First-principles data

Formula, Space group, Method, Density of states within about 0.4 eV of the Fermi level [states/eV per atom]
ordered Cu₅Sn₀.₅Ge₀.₅, C2/m, hybrid DFT (HSE06), 0.220
Ta5Mo, P-1, DFT (PBEsol), 1.104